{"formula": "hexagonal strontium iridium nitride (Sr3IrN3)", "sg": "P63/m", "xc": "r2SCAN", "largest atomic moment [μB]": 0.17, "magnetisation [T]": 0.08, "size of the spin polarisation at Fermi level [%]": 67}
{"formula": "hexagonal scandium platinum beryllium silicide (Sc3PtBe3Si2)", "sg": "P-62m", "xc": "r2SCAN", "resistivity at 300 K of a square wire 8 nm wide in r2SCAN [μΩ cm]": 55.1}
{"formula": "orthorhombic CaHF", "sg": "Pnma", "xc": "r²SCAN+rVV10", "net magnetic moment [μB per atom]": 0.00}
{"formula": "cubic Li2MgSn intermetallic", "sg": "F-43m", "xc": "r²SCAN+rVV10", "net magnetic moment [μB per atom]": 0.00}